Task: estimate the hybrid DFT (HSE06) result for tetragonal WPd2 (I4/mmm, no. 139).
Answer: calculated band-gap energy 0.00 eV